{"compound": "Cd3SeS2", "space_group": "Fdd2", "system": "(100) surface, ending in Cd3SeS2 over Cd3SeS2", "method": "r2SCAN+rVV10", "specific surface energy [J/m^2]": 0.5}
{"compound": "sarcopside-type Ni3(PO4)2", "system": "(101) facet, top layer 2 O, then P", "method": "r2SCAN+U", "specific surface energy [J/m^2]": 0.8}